{"compound": "trigonal Mg5CdO6", "space_group": "#164", "system": "temperature: 900, bands: hse06, carriers: electrons, doping: 19", "method": "strained cells' levels (r2SCAN, without spin-orbit coupling)", "electrons' deformation potential [eV]": 3.3}
{"compound": "cubic Mn2In2O7", "space_group": "#227", "method": "r2SCAN+rVV10 with independent particles and HSE06's gap", "Abbe number": 13.8, "spread of the onset of absorption between polarisations [eV]": 0.00, "electronic permittivity by independent particles": 6.00, "absorption coefficient at 589 nm [per μm]": 0.00}
{"compound": "monoclinic Pb2Ti3O8", "space_group": "#12", "method": "HSE06 hybrid DFT", "calculated band gap [eV]": 2.92}
{"compound": "hexagonal Hf6PtAl2", "space_group": "#189", "method": "r2SCAN meta-GGA", "density [g/cm³]": 12.15, "energy above competing phases [meV/atom]": -8, "cohesive energy [eV/atom]": 6.24, "states at Fermi level [per eV per atom]": 0.70}
{"compound": "cubic BaLaRh4", "space_group": "#216", "method": "r2SCAN meta-GGA", "net magnetic moment [μB/atom]": 0.00}
{"compound": "tetragonal Li2IrIn8 (102)", "space_group": "#123", "method": "r2SCAN meta-GGA", "work function [eV]": 3.79}
{"compound": "CaMgHg", "space_group": "Pnma", "method": "r2SCAN meta-GGA", "density [g/cm³]": 5.69, "energy above competing phases [meV/atom]": -29, "cohesive energy [eV/atom]": 1.87, "states at Fermi level [per eV per atom]": 0.59}
{"compound": "tetragonal CoPdSn4", "space_group": "#123", "method": "r2SCAN meta-GGA", "density [g/cm³]": 8.46, "energy above competing phases [meV/atom]": 29, "cohesive energy [eV/atom]": 3.79, "states at Fermi level [per eV per atom]": 0.39}
{"compound": "orthorhombic Nb8Ru", "space_group": "#69", "method": "r2SCAN+rVV10", "width of the hyperbolic range of photon energy [eV]": 0.00, "chroma C*": 4, "lightness L*": 85, "redness a*": -2, "yellowness b*": 4, "least plasma energy over polarisations [eV]": 5.74}
{"compound": "monoclinic PbCu2HgTe2S2", "space_group": "#5", "method": "r2SCAN+rVV10", "formation energy [eV/atom]": -0.19}
{"compound": "orthorhombic BaRhBi2", "space_group": "#63", "method": "DFT (PBEsol)", "formation energy [eV/atom]": -0.59}
{"compound": "rhombohedral MgTi3Co4", "space_group": "#166", "method": "r2SCAN meta-GGA", "density [g/cm³]": 6.34, "energy above competing phases [meV/atom]": 9, "cohesive energy [eV/atom]": 4.63, "states at Fermi level [per eV per atom]": 0.33}